Calculated properties

Heusler Ru2MnGa (Fm-3m)
functional: r²SCAN
calculated band gap Eg: 0.00 eV

monoclinic BiMnO₃ (No. 9)
functional: r2SCAN+U+rVV10
density ρ: 8.47 g/cm^3
formation energy ΔEcp relative to the most competing phases: 8 meV/atom
total DOS at the Fermi energy: 0.08 per eV per atom
experiment: BiMnO3 (perovskite): density = 8.43 g/cm³ (from unit-cell volume)

tetragonal Mg₅SiSb₂ (No. 119)
functional: diffusion Monte Carlo on cohesion (with LDA's fixed nodes)
DMC atomization energy per atom: 2.58 eV atom⁻¹

orthorhombic FeF₃ (No. 63)
functional: r2SCAN+U
magnetic moment: 0.00 μB/atom

orthorhombic CuZnI₃ (No. 20)
functional: r2SCAN+rVV10
K0: 23 GPa

orthorhombic LiAg₃O₂ (No. 72)
functional: GGA-PBE
E_f: -0.58 eV atom⁻¹

monoclinic Y₂CrMoO₆ (No. 14)
functional: r²SCAN
E_f: -3.00 eV atom⁻¹

orthorhombic IrSeBr (No. 59)
functional: r2SCAN+rVV10
atomic volume: 23.2 Å3/atom

orthorhombic DyHO (No. 62)
functional: r²SCAN
remark: 4f moments left out
magnetic moment: 0.00 μB/atom

rhombohedral NaAs₂O₃Cl (No. 160)
functional: r2SCAN+rVV10
atomic volume: 17.1 Å3/atom

orthorhombic Gd₂FeB₆ (No. 51)
functional: GGA-PBE
density ρ: 7.61 g/cm^3
crystal binding energy relative to isolated atoms: 6.05 eV atom⁻¹
total DOS at the Fermi energy: 0.09 per eV per atom

cubic Ti₂TcBe (No. 225)
functional: r²SCAN
K0: 170 GPa

tetragonal HoPd₄Au₂Hg (No. 139)
functional: PBEsol, harmonic
PBEsol frequency of the lowest zone-center optical mode (imaginary given as negative): 47 cm^-1
highest Γ-point phonon frequency without LO-TO splitting (PBEsol): 176 cm^-1
min ωph(q) over cell-doubling q (PBEsol, < 0 if imaginary): 45 cm^-1
largest imaginary phonon frequency from PBEsol (shown as negative, 0 if none): 0 cm^-1
maximum phonon frequency (PBEsol): 176 cm^-1
average phonon frequency (PBEsol): 113 cm^-1

triclinic Mn₄AsCl₅ (No. 2)
functional: r2SCAN+U+rVV10
density ρ: 3.36 g/cm^3

rhombohedral Rb₂Cd(CO₃)₂ (No. 166)
functional: r²SCAN
E_f: -1.70 eV atom⁻¹

Ba2MgPoO6 (Fm-3m)
functional: DD-RSH-CAM with spin-orbit coupling
calculated band gap Eg: 3.35 eV

CaMnN2 (R-3m)
functional: r2SCAN+rVV10
magnetic moment: 0.00 μB/atom

beta-PtBr2 (R-3)
functional: r2SCAN+rVV10
magnetic moment: 0.00 μB/atom

rhombohedral C₃PN₃ (No. 161)
functional: r2SCAN+D4
atomic volume: 18.7 Å3/atom

monoclinic AcNi₂Sn₂ (No. 12)
functional: r²SCAN
calculated band gap Eg: 0.00 eV

monoclinic Na₂TiO₂S (No. 15)
functional: the RPA on the volume (on PBEsol's orbitals)
V0 (RPA): 16.95 Å3/atom

monoclinic Lu₂Se₃ (No. 11)
functional: r2SCAN+rVV10
magnetic moment: 0.00 μB/atom

cubic Rb₂KInF₆ (No. 225)
functional: GGA-PBE
calculated band gap Eg: 5.33 eV

tetragonal Mg₂MnRh₅B₂ (No. 127)
functional: r²SCAN
calculated band gap Eg: 0.00 eV